DFT results

1. Ru₂VTi₃Si₄ (space group Amm2): PBEsol theoretical VBM–CBM gap 0.0 eV